First-principles data

Crystal	Space group	Method	Result
Cl8LiNb3	#64	r2SCAN	average QTAIM charge of Li 0.91 e; average QTAIM charge of Nb 1.39 e; average QTAIM charge of Cl -0.64 e
Ba7I2Cl12	P-6	r2SCAN+rVV10	average QTAIM charge of Ba 1.60 e; average QTAIM charge of I -0.76 e; average QTAIM charge of Cl -0.81 e
LaFeAsO	P4/nmm	r2SCAN	average QTAIM charge of La 2.01 e; average QTAIM charge of Fe 0.52 e; average QTAIM charge of As -1.18 e; average QTAIM charge of O -1.35 e
InSn4Te5	#71	r2SCAN+rVV10	average QTAIM charge of In 0.65 e; average QTAIM charge of Sn 0.68 e; average QTAIM charge of Te -0.68 e
Co2Pd	I4/mmm	r2SCAN	average QTAIM charge of Co 0.18 e; average QTAIM charge of Pd -0.36 e
C12H16N2O2S	#2	r2SCAN+rVV10	average QTAIM charge of C 0.03 e; average QTAIM charge of H 0.07 e; average QTAIM charge of O -1.39 e; average QTAIM charge of N -0.92 e; average QTAIM charge of S 3.13 e
PdF2-type F2Mg	-	r2SCAN	average QTAIM charge of Mg 1.80 e; average QTAIM charge of F -0.90 e
NaPbPd	#69	r2SCAN	average QTAIM charge of Na 0.79 e; average QTAIM charge of Pd -0.71 e; average QTAIM charge of Pb -0.08 e
Hf2Rh5Ir	Pbam	r2SCAN	average QTAIM charge of Hf 1.81 e; average QTAIM charge of Rh -0.56 e; average QTAIM charge of Ir -0.84 e
OSn2Sr6	#14	r2SCAN	average QTAIM charge of Sr 1.25 e; average QTAIM charge of Sn -2.52 e; average QTAIM charge of O -1.56 e
Nb2VZn	#123	r2SCAN	average QTAIM charge of Nb 0.26 e; average QTAIM charge of V 0.22 e; average QTAIM charge of Zn -0.74 e
Mg(BF4)2	C2/m	r2SCAN+rVV10	average QTAIM charge of Mg 1.81 e; average QTAIM charge of B 2.52 e; average QTAIM charge of F -0.86 e